LaNiO3 [R-3c], Ge substituting for Ni, 1 in 8 / PBEsol+DMFT / largest screened d-shell local moment in the paramagnetic phase 1.518 Bohr magnetons / max. instantaneous d moment 1.690 Bohr magnetons
ZrSeTe [Cm], two-dimensional crystal, 2-layer / rVV10 / average DOS within approximately ±0.2 eV of the Fermi level 0.218 states/eV per atom
Cs2SrSn2S4 [C2/m] / PBEsol+D3(BJ) / calculated maximum bandgap in the neighbourhood of the Fermi energy 0.878 eV / calculated gap between the highest occupied and lowest unoccupied levels 0.878 eV
LuAg2O4 [I41/a] / GGA-PBEsol / ΔEf -1.4 eV atom⁻¹
skutterudite BaFe4Sb12, neutral antimony vacancy, cell size N_atoms = 34 / TM / average DOS within approximately ±0.4 eV of the Fermi level 0.620 states/eV per atom / spin polarization around the Fermi energy -21.42 % / M_tot per cell 4.681 Bohr magnetons / highest spin magnetic moment among all atomic sites 1.931 Bohr magnetons
(11-20)-oriented Sr2TeBr2 surface [P-3m1], t_film = 9.5 Å / WC (remark: doubtful: it includes the strain energy of another functional's geometry) / surface energy 0.4 J/m2
(11-20)-oriented Ga4NP2As surface [P3m1], t_film = 9.3 Å / r2SCAN+D3(BJ)+SOC (remark: doubtful: it includes the strain energy of another functional's geometry) / surface energy 0.5 J/m2
(110)-oriented ScHfIrCo surface [F-43m], t_film = 6.7 Å / PET-OMat-S (machine-learned potential) / surface energy 1.7 J/m2
NbW3S7Te [P3m1], nitrogen on the sulfur site (site 4 of 7), substitution level 1/21 / r2SCAN+D3(BJ) / substitution energy E_sub 1.8 eV
HfSiC2 [P-4m2], antimony on the silicon site, substitution level 1/8 / HSE06 / substitution energy E_sub 2.2 eV
TaNbMoMn [F-43m], neutral Mn vacancy, 32-atom cell / LDA / average DOS within approximately ±0.4 eV of the Fermi level 0.765 states/eV per atom
WMo3Se4Te4 [Pmm2], neutral antisite tungsten on the selenium sublattice (next to 2 Mo and 1 W), 24-atom supercell, referenced to the pure elements / HSE06 (remark: doubtful: it includes the strain energy of another functional's geometry) / defect formation enthalpy ΔHf 6.0 eV
(0001)-oriented RhCu3Ga3 surface [P63/m], t_film = 10.3 Å / r²SCAN / average nearest-neighbour interatomic distance 2.540 angstrom / separation of the film's two opposite outermost atomic planes 8.703 angstrom / shortest interatomic distance 2.502 angstrom
Mg2Pd3Sn2 [R3m], cadmium on the palladium site (site 2 of 3), substitution level 1/12 / HSE06 / average DOS within approximately ±0.4 eV of the Fermi level 0.320 states/eV per atom
(001)-oriented Au5In2 surface [C2/c], t_film = 3.8 Å / r²SCAN / average DOS within approximately ±0.2 eV of the Fermi level 0.243 states/eV per atom
HfCoAl5 [P4/mmm] / r²SCAN / unit-cell parameter a 4.080 angstrom / unit cell dimension c 6.621 angstrom
NbS [P-3m1], molybdenum on the niobium site, substitution level 1/18 / HSE06 / average DOS within approximately ±0.4 eV of the Fermi level 0.507 states/eV per atom
RuI3 [P63/mcm] / GAM / average DOS within approximately ±0.4 eV of the Fermi level 0.964 states/eV per atom
LaCN2F [Cmcm], (100) surface, 5.8 Å film / optPBE-vdW / IP 5.0 eV
β-CoAl, zinc on the aluminum site, substitution level 1/16 / LDA (remark: doubtful: it includes the strain energy of another functional's geometry) / substitution energy E_sub 1.1 eV
Ca2Cu2Ga [C2/c], (100) surface, 13.7 Å film / r²SCAN / surface energy 0.8 J/m2
Sn3PtS8 [R-3m], two-dimensional crystal, 1-layer / rev-vdW-DF2 / E_vac − E_CBM 5.1 eV
Mg2C3 [Pnnm], rhenium on the magnesium site, 4.17% Re-doped / LDA / M_tot per cell 0.992 Bohr magnetons / highest spin magnetic moment among all atomic sites 0.429 Bohr magnetons
(001)-oriented Pb5Sn2S7 surface [P-1], t_film = 9.2 Å / HSE06 / E_vac − E_CBM 3.8 eV